DFT results

wurtzite AlN(0001) capacitor with Ru(0001) electrodes under short-circuit boundary conditions, 8 cation planes thick, hcp Ru strained to fit the film, abrupt single-domain model, with 1 N added for each outermost cation at its top interface by RPBE on r²SCAN+rVV10 geometries (remark: not checked against measurements) → difference between the polarities in the two interfaces' mean electron barrier (polarized up minus down) -0.09 eV, energy difference between the polarities (polarized up minus down) -2.92 J/m²
amorphous Ga-Zn oxide (Ga:Zn = 1:2), Ga atom (bonded to 4 O; 3.18 Å from the defect) at an O vacancy (charge +2; the missing O was bonded to 3 Zn; nearest metals Zn at 2.1 Å, Zn at 2.7 Å, Zn at 2.7 Å, Ga at 3.2 Å and Zn at 3.3 Å) by r2SCAN meta-GGA (remark: not checked against measurements; a learned potential made the glass; includes a lasting rearrangement of the glass; without the cell's charged background, about 0.2 eV higher per unit of positive charge; with the core hole its sign may differ) → initial-state Ga 1s binding-energy shift (relative to its element's mean in the defect-free film) -0.34 eV, initial-state Ga 1s binding-energy shift (relative to the same atom without the defect) -0.14 eV